Computed values

1. Si (Fd-3m), B substituting for Si at an undissociated screw dislocation, Burgers vector 1/2⟨110⟩, line along ⟨110⟩, core structure: glide set, reconstructed with a double period, one defect per 15.4 Å of line: DFT (r2SCAN) (remark: this method missed its lab check) binding energy to the dislocation (positive if they attract, charge -1) 0.07 eV